An In atom (neighbours O at 2.07, 2.08, 2.09, 2.26 and 2.49 Å; nearest metal Ga at 3.21 Å; 2.81 Å from the defect) at interstitial H (charge +1; as a hydroxyl; nearest metals In at 2.7 Å, In at 2.8 Å, Zn at 2.9 Å, In at 3.2 Å and In at 3.6 Å) in amorphous InGaZnO4 of low density (4.75 g/cm³) was studied in HSE06 on r2SCAN geometries (remark: such values missed their lab check, which had only other elements; a learned potential made the glass; includes a lasting rearrangement of the glass), where its quadrupole coupling C_Q of ¹¹⁵In equals 320 MHz and its field-gradient asymmetry η equals 0.70.